Computed values

r²SCAN run on a-InGaZnO₄ cooled at a rate of 3 × 10¹² K/s, O atom (bonded to 2 In, 1 Ga and 1 Zn; 3.21 Å from the defect) at an O vacancy (charge +2; the missing O was bonded to 2 In, 1 Ga and 1 Zn; nearest metals Zn at 2.0 Å, In at 2.4 Å, Ga at 2.6 Å, In at 2.8 Å and Zn at 3.2 Å) (remark: not checked against measurements; a learned potential made the glass; without the cell's charged background, about 0.2 eV higher per unit of positive charge; with the core hole its sign may differ) finished: initial-state O 1s binding-energy shift (relative to its element's mean in the defect-free film) = -0.44 eV, initial-state O 1s binding-energy shift (relative to the same atom without the defect) = 0.13 eV